SiHF3* → SiHF2* + F* on Rh(100) / rev-vdW-DF2 (remark: it probably has a faster way to split; DFT didn't follow the whole path) / Si-F distance in the transition state (breaking bond): 1.67 Å / magnitude of the transition state's imaginary frequency (rigid slab): 153 cm-1 / net Bader charge on the adsorbate in the transition state: -0.26 e / zero-point correction to the forward barrier: -0.04 eV